At the r2SCAN level, hexagonal GdNiIn (space group P-62m, hexagonal) shows a number of electrons in occupied 5s states per In atom of 1.1, an occupied In 5s band centre relative to E_F of -5.86 eV, a number of electrons in occupied 5p states per In atom of 2.3 and an occupied In 5p band centre relative to E_F of -2.44 eV.
At the r2SCAN+rVV10 level, C8H8Cl2N4Pd (space group P-1) shows a number of electrons in occupied 4d states per Pd atom of 8.7, an occupied Pd 4d band center relative to the valence band maximum of -1.66 eV, a number of electrons in occupied 2p states per C atom of 2.7, an occupied C 2p band center relative to the valence band maximum of -5.42 eV, a number of electrons in occupied 2p states per N atom of 3.0 and an occupied N 2p band center relative to the valence band maximum of -4.62 eV.